ordered GaSe0.5S0.5 [R3m, No. 160]; rev-vdW-DF2; calculated minimum direct energy gap: 1.029 eV
CdIn4P4S [R3m, No. 160], substitutional Ge impurity at the In site (Ge_In) (site 4 of 4), 1 in every 16 substituted; DFT (PBEsol) (remark: doubtful: the moment doesn't fit the electron count, so bands are partly filled on this k-mesh); calculated largest eigenvalue gap in the neighborhood of the Fermi level: 0.219 eV; calculated ε(lowest unoccupied) − ε(highest occupied): 0.000 eV
MgSc2SnN4 [Pmm2], neutral Sc vacancy (site 2 of 2), 32-atom cell, from the pure elements; r²SCAN+D3(BJ)-ATM; E_form: 10.50 eV
chromium nitride Cr8N [P4_2/mnm, No. 136]; r2SCAN meta-GGA (remark: doubtful: the cells may be in different spin or electronic states, so their differences needn't come from the stated change); DOS within ~0.4 eV of EF: 0.878 states/eV per atom
Hf4GaGeC2(11-20) surface [P-6m2, No. 187], slab thickness = 4.9 Å; DFT (PBEsol); E_surf: 2.47 J m-2
copper silicide Cu7Si [Fm-3m, No. 225], substitutional As impurity at the Si site (As_Si), 1 in every 4 substituted; HSEsol; DOS within ~0.4 eV of EF: 0.190 states/eV per atom
Rb3CrH6 [Fm-3m], Sr substituting for Rb (12-fold site), 1 in 12; DSH; highest spin magnetic moment among all atomic sites: 3.151 Bohr magnetons
Ba-Mg-Au compound BaMg2Au2 [I4/mmm, No. 139], neutral Au self-interstitial (Au_i), 25-atom supercell, elemental reference states; HSE06 hybrid DFT (remark: doubtful: it includes the strain energy of another functional's geometry); E_form: 0.78 eV
MgY2Rh [P4/mmm], Cu substituting for Mg, 1 in 8; r2SCAN meta-GGA; DOS within ~0.4 eV of EF: 0.687 states/eV per atom
Rb2KTaNb2O9 [P3m1, No. 156]; MACE-MPA-0 (machine-learned potential); stiffness matrix element C11: 183.8 GPa; stiffness matrix element C12: 62.70 GPa; stiffness matrix element C13: 34.95 GPa; stiffness matrix element C33: 199.2 GPa; stiffness matrix element C44: 24.17 GPa; Γ-point frequency of the computational cell's topmost phonon branch: 843.5 cm^-1
copper rhodium selenide Cu2RhSe4 [P2/m, No. 10], neutral N in an interstitial position (N_i), 28-atom supercell, elemental reference states; DFT (PBEsol); E_form: 2.49 eV
Mn-Ir-Pt-Ga compound Mn3Ir2Pt10Ga [Pmm2, No. 25], dopants on mutually distant sites; DFT-LDA; DOS within ~0.4 eV of EF: 0.855 states/eV per atom; degree of spin polarisation around EF: 37.34 %; total magnetization of the cell: 11.2 Bohr magnetons; highest spin magnetic moment among all atomic sites: 3.401 Bohr magnetons
Hf-Ta-Pd compound HfTaPd6 [P6_3/mmc, No. 194], neutral Pd-on-Ta antisite (Pd_Ta), 48-atom supercell, elemental reference states; DFT (PBEsol); E_form: 0.40 eV
SiS [Cmc2_1, No. 36], 2D sheet, 2-layer slab; MS-B86bl; electron affinity (EA): 4.42 eV
Sr-Ir-Pt-Ga compound Sr2IrPt3Ga4 [C222, No. 21], substitutional Sn impurity at the Ga site (Sn_Ga) (site 3 of 3), 1 in every 12 substituted; r2SCAN meta-GGA; substitution energy: 0.53 eV
manganese cobalt iridium silicide Mn3Co2IrSi6 [C2/m, No. 12]; r2SCAN meta-GGA; avg. distance from Co to its 8 NNs: 2.399 Å; avg. distance from Ir to its 8 NNs: 2.461 Å
V-Pd compound VPd3 [Pm-3m, No. 221], substitutional Al impurity at the Pd site (Al_Pd), 1 in every 24 substituted; HSE06 hybrid DFT (remark: doubtful: it includes the strain energy of another functional's geometry); substitution energy: -3.96 eV
cobalt gold telluride Co2AuTe4 [I4_1/amd, No. 141], neutral O in an interstitial position (O_i), 28-atom simulation cell; HSE12s; DOS within ~0.4 eV of EF: 0.249 states/eV per atom
FeNi7 [P-6m2]; r2SCAN meta-GGA; DOS within ~0.4 eV of EF: 1.164 states/eV per atom; degree of spin polarisation around EF: -75.12 %; highest spin magnetic moment among all atomic sites: 2.799 Bohr magnetons
WTiMo2Se7S [P1], far pair; r²SCAN+D3(BJ); unit cell dimension a: 6.630 Å; unit-cell parameter b: 6.660 Å; unit-cell edge length c: 13.23 Å; d_min(S–S): 4.452 Å
Pt-Cu compound Pt5Cu3 [R-3m, No. 166], substitutional Pd impurity at the Pt site (Pd_Pt) (site 2 of 3), 20% Pd substitution; r2SCAN meta-GGA; DOS within ~0.4 eV of EF: 0.668 states/eV per atom
ordered Hf0.25Zr0.75Se2 [R-3m, No. 166], 2D sheet, 1L; HSE06+D3; electron affinity (EA): 4.99 eV
Ti3GaN [P4/mbm], (100) surface, 14.1 Å film; HSE06 hybrid DFT; DOS within ~0.2 eV of EF: 0.462 states/eV per atom
TbPo(1 1 0) surface [Fm-3m, No. 225], slab thickness = 9.0 Å; HSE06 hybrid DFT; degree of spin polarisation around EF: 40.45 %; highest spin magnetic moment among all atomic sites: 6.301 Bohr magnetons
zinc lead fluoride ZnPbF6 [R-3, No. 148], (10-10) surface plane, slab thickness = 4.6 Å; DFT-LDA; electron affinity (EA): 8.46 eV
Pb3SnSe2Te2 [P4mm, No. 99], substitutional Ag impurity at the Sn site (Ag_Sn), 1 in every 4 substituted; HSE06 hybrid DFT; calculated ε(lowest unoccupied) − ε(highest occupied): 0.000 eV
copper zirconium sulfide Cu2ZrS3 [C2/m, No. 12], (0 0 1) surface plane, slab thickness = 6.4 Å; r²SCAN+rVV10; IP: 4.64 eV
NiNb2S4TeSe [P-1, No. 2]; rVV10; enthalpy of formation: -0.79 eV atom⁻¹
magnesium silver aluminum sulfide Mg2AgAlS4 [I-42m, No. 121], (1 0 0) surface plane, slab thickness = 5.7 Å; r2SCAN meta-GGA; IP: 6.35 eV
YTaCo4B4 [P4/mmm], neutral Ta vacancy, 40-atom cell, from the pure elements; DFT (PBEsol); E_form: 4.18 eV
copper nickel oxide CuNi3O4 [Fmmm, No. 69]; MACE-MPA-0 (machine-learned potential); vt (polycrystal): 2.456 km/s; Debye temperature from elastic constants: 370.5 K
ilmenite-type ZnGeO3 [R-3], Ni substituting for Ge, 1 in 8; AK13; calculated largest eigenvalue gap in the neighborhood of the Fermi level: 1.881 eV; calculated ε(lowest unoccupied) − ε(highest occupied): 1.881 eV